DFT results

According to r²SCAN, Pd₃Ba in R-3m has a minimum Pd–Pd interatomic distance of 2.72 angstrom and a Ba–Pd nearest-neighbor distance of 3.20 angstrom.

At the r²SCAN level, ZnNbZr₂ in P4/mmm shows a mean Bader charge on zirconium atoms of 0.86 e, a mean Bader charge on niobium atoms of -0.68 e and a mean Bader charge on zinc atoms of -1.05 e.

According to r²SCAN, Al₂PrSi₂ in P-3m1 has an Im ε_inter at ħω = 0.5 eV of 4.0, an Im ε_inter at ħω = 0.75 eV of 15, an Im ε_inter at ħω = 1 eV of 18, an Im ε_inter at ħω = 1.25 eV of 18, an Im ε_inter at ħω = 1.5 eV of 17 and an Im ε_inter at ħω = 2 eV of 14.

According to r²SCAN, HgAuMgSc in F-43m has an atomic volume of 19.4 Å3/atom.

At the r2SCAN+U+rVV10 level, V₃ICl₇ in P3m1 shows a vanadium 3d density of states at the Fermi energy per eV per vanadium atom of 0.93, an iodine 5p density of states at the Fermi energy per eV per iodine atom of 0.004 and a chlorine 3p density of states at the Fermi energy per eV per chlorine atom of 0.076.

At the r2SCAN+U level, CrAl₃O₆ in R3 shows a me* of 26.00 m_0.

According to r²SCAN, CaPtSn in Pnma has an absorption cross section per unit volume of a small sphere in water from 400 to 700 nm of 22 μm²/μm³ and an absorption cross section per unit volume of a small sphere in water from 700 to 1350 nm of 6.8 μm²/μm³.

At the r²SCAN level, La₃O₂Se₂ in C2/m shows a net magnetization of 0.10 μB per atom.

According to r2SCAN+rVV10, ordered K₀.₅Na₀.₅CeSe₂ in P2/m has a Ce–Se nearest-neighbor distance of 2.97 angstrom, a Na–Se nearest-neighbor distance of 3.18 angstrom and a K–Se nearest-neighbor distance of 3.21 angstrom.

At the r²SCAN level, CuRhMo in Imm2 shows a Mo–Rh nearest-neighbor distance of 2.62 angstrom and a Mo–Cu nearest-neighbor distance of 2.64 angstrom.

At the r2SCAN+rVV10 level, ordered Bi₂Te₁.₅S₁.₅ in R3m shows a stiffness coefficient c11 of 83.9 GPa, a stiffness coefficient c12 of 22.6 GPa, a stiffness coefficient c13 of 18.6 GPa, a stiffness coefficient c33 of 34.0 GPa, a stiffness coefficient c44 of 16.4 GPa and a stiffness coefficient c14 of 8.3 GPa.

At the r²SCAN level, V₄GeAsN₂ in P-6m2 shows a ρλ along the worst axis of 24.9 ×10⁻¹⁶ Ω m² and a spin polarization P of the electric current of -31 %.

At the r²SCAN level, ReYbO₃ in Pnma shows an enthalpy of formation of -2.31 eV per atom.

At the r²SCAN level, AlIr₂Co₂Mn₂Si in P-4m2 shows a net magnetization of 1.13 μB per atom.

At the r²SCAN level, BaSr3Au in Pm-3m shows an Im ε_inter at ħω = 3 eV of 4.4 and an Im ε_inter at ħω = 5 eV of 1.9.

At the r2SCAN + SOC level, ZnCa₂P₂ in Cmc2₁ shows a spin-splitting energy ΔE (VB) of 0.00 meV, a valence-band spin-splitting constant of 0.05 eV Å and a CB spin splitting of 0.00 meV.

According to r²SCAN, YbKCs₂F₆ in Fm-3m has an Yb atomic magnetic moment μ(Yb) of 0.96 μB.

According to r2SCAN+U, FeCaP₂O₇ in P-1 has a shear elastic modulus of 37.5 GPa, a Young's modulus of 97.7 GPa, a negative ratio of transverse to axial strain of 0.30, a volumetric mass density of 3.53 g/cm^3, a bulk modulus (K) of 76.4 GPa and an elastic anisotropy (universal index) of 1.3.

At the r²SCAN level, TaSeO5 in P1 shows an atomic volume of 15.5 Å3/atom.

According to r2SCAN+rVV10, C₃₅H₃₃NO₄S in P1 has a hole effective mass mh* at 15° from [100] of 4.8 m_0, a hole effective mass mh* at 12° to the [01−1] axis of 13 m_0 and a hole effective mass mh* at 6° to the [111] axis of 23 m_0.

At the r²SCAN level, AlGa₂Hf in P4/mmm (remark: metallic, and in good metals electrons carry most of the heat) shows a K/G of 2.57, a longitudinal wave velocity of 4.38 km s⁻¹, a shear sound velocity of 2.22 km s⁻¹, a Debye sound velocity vD of 2.48 km s⁻¹, a Debye temperature TD of 289 K and a κph,min of 0.75 W/m-K.

At the r²SCAN level, Na₂Cr₂O₇·2H₂O in P2₁ shows an effective electron mass in the b direction of 33 m_0 and an electron effective mass along a of 33 m_0.

According to r²SCAN, AlTaPt₂ in P4/mmm has a plasma frequency ωp of 5.88 eV, a square root of the mean-square Fermi velocity of 5.88 ×10⁵ m/s, a ρ·λ of 9.10 ×10⁻¹⁶ Ω m², a plasma frequency along the direction where it is lowest of 5.47 eV, a largest principal plasma frequency of 6.07 eV and a resistivity–mean free path product along the best axis of 8.20 ×10⁻¹⁶ Ω m².

According to r²SCAN, PtScSi in Pnma has a bulk elastic modulus of 161 GPa.